First-principles data

When antimony on the tellurium site in a sheet of WSTe (doped with 8.33% antimony) is calculated with PBE (remark: doubtful), the work function is 5.6 eV.
We ran PBE on the (11-20) surface of HfZr [P-6m2] (9.7 Å film) and found that its work function is 3.1 eV.
When the (100) surface of RuIr [C2/m] (4.4 Å film) is calculated with revPBE, the work function is 5.2 eV.
We ran LDA on the (001) face of Mg3Ru2 [P4132, cubic] (7.0 Å slab) and found that its work function is 3.5 eV.
When the (110) surface of Fe2Co [Cmme] (5.8 Å film) is calculated with PBE, the work function is 4.3 eV.
We ran r2SCAN+rVV10 on the (100) surface of ε-Ag3Sn [Pmmn] (12.2 Å film) and found that its work function is 4.5 eV.
We ran PBE on the (10-10) face of Hf2ZrC3 [P-3m1, trigonal] (8.6 Å slab) and found that its work function is 3.9 eV.
When the (110) face of MoReS2Te2 [Imm2, orthorhombic] (5.0 Å slab) is calculated with PBE, the work function is 4.7 eV.
When an atomically thin sheet of SnSTe [P3m1, trigonal] (3L) is calculated with rev-vdW-DF2 (remark: doubtful), the work function is 5.1 eV.
We ran LDA on the (001) face of cuprostibite (Cu2Sb) (18.4 Å slab) and found that its work function is 4.7 eV.
When the (100) surface of In3P2As [I4/mmm] (5.9 Å film) is calculated with r2SCAN, the work function is 4.7 eV.
When a (001) film of In (about 12 Å thick, with Ti for the outermost In) is calculated with PBEsol, the work function is 3.8 eV.
We ran PBEsol on the (110) face of PtAl [P4/mmm, tetragonal] (6.8 Å slab) and found that its work function is 4.9 eV.
We ran vdW-DF-cx on an atomically thin sheet of Pt3Se4Te2 [P3m1, trigonal] (2L) (remark: doubtful) and found that its work function is 4.9 eV.
When an atomically thin sheet of NbSSe [P-3m1, trigonal] (1-layer-thick film) is calculated with LDA (remark: doubtful), the work function is 6.1 eV.
When the (110) face of ordered In0.8Al0.2N [C2/m, monoclinic] (9.1 Å slab) is calculated with PBE+D3(BJ), the work function is 4.6 eV.
We ran MS2 on the (100) surface of Hf3Ge2 [P4/mbm] (3.6 Å film) and found that its work function is 4.0 eV.
When the (100) face of In2AlSb3 [I-4m2, tetragonal] (6.8 Å slab) is calculated with PBEsol (remark: doubtful), the work function is 4.6 eV.
We ran PBE on the (100) face of NbMo [Cmmm, orthorhombic] (8.1 Å slab) and found that its work function is 3.7 eV.
When an atomically thin sheet of Mo4ReS10 [Cm, monoclinic] (1-layer-thick film) is calculated with r2SCAN, the work function is 4.4 eV.
We ran optB88-vdW on the (110) face of W (9.0 Å slab) and found that its work function is 5.0 eV. In experiments on the (110) surface of W (Im-3m), the work function is 5.27 eV ((110) face).
When the (010) face of ordered Sc0.5In0.5N [C2/m, monoclinic] (8.1 Å slab) is calculated with PBEsol, the work function is 4.3 eV.
We ran PBE on the (10-10) face of Ru (9.3 Å slab) and found that its work function is 4.7 eV. When the (10-10) surface of Ru (P63/mmc) is measured, the work function is 4.6 eV (single crystal, (10-10) face, recommended from several methods).
When the (110) face of Fe3Al [Fm-3m, cubic] (4.1 Å slab) is calculated with PBE, the work function is 4.7 eV.